Computed values

hexagonal titanium rhenium silicide TiReSi (P-62m, No. 189), +3% uniaxial strain parallel to [0001] / r2SCAN / N(E) within ~0.2 eV of EF: 0.242 states/eV per atom / energy relative to the unstrained structure: 10.81 meV per atom / uniaxial stress σ (positive in tension): 7.839 GPa
trigonal SnReS2Se2 (P3m1, No. 156) / rev-vdW-DF2 / N(E) within ~0.2 eV of EF: 0.445 states/eV per atom / DOS spin polarization near EF: 52.11 % / largest local magnetic moment (spin contribution): 0.830 Bohr magnetons